DFT results

Co2AgCu2Al5 intermetallic (#8); r²SCAN+SOC (remark: doubtful: the average over energy may be far from the value at the Fermi level itself, and can even change the other way); DOS within ~0.4 eV of E_F 0.366 states/eV per atom
Cd3Zn5S5Se3 (#8), point defect Br_{Se} (next to 2 Cd and 2 Zn), sublattice concentration 1/6; HSE06; substitutional energy 1.6 eV
yttrium zinc rhodium germanide YZnRhGe2 (#119), (100) facet, 4.0 Å thick film; PBEsol; DOS within ~0.2 eV of E_F 0.518 states/eV per atom
Pt4Cu3Al intermetallic (#12); PBEsol (remark: doubtful: it relaxed to a cell whose proportions differ from the given one's by over 8%); E_f -0.4 eV atom⁻¹
CaNi4Ge6 (I-42m), (001) surface, 13.1 Å film; r²SCAN; DOS within ~0.2 eV of E_F 0.399 states/eV per atom
Y3Cu9Al2 intermetallic (#12), neutral point defect Va_{Y} (18-fold site), 28 atoms per supercell; r²SCAN; DOS within ~0.4 eV of E_F 0.488 states/eV per atom
NiCuZnAl intermetallic (#99), (110) facet, 6.1 Å thick film; r²SCAN; surface energy 1.5 J m⁻²
Y4N2STeSe (#8); LDA (remark: doubtful: it includes the strain energy of another functional's geometry); E_f -2.1 eV atom⁻¹